{"compound": "ordered CdBeS1.5Te0.5", "space_group": "P3m1, trigonal", "system": "point defect Cd_Be[0] (site 1 of 2), 32-atom cell", "method": "RPBE", "calculated energy separation between the highest filled and lowest empty states [eV]": 0.000}
{"compound": "ordered Sn0.375Si0.125Ge0.5", "space_group": "P3m1, trigonal", "system": "point defect Ge_Si[0], 32-atom cell", "method": "r2SCANh", "calculated energy separation between the highest filled and lowest empty states [eV]": 0.200}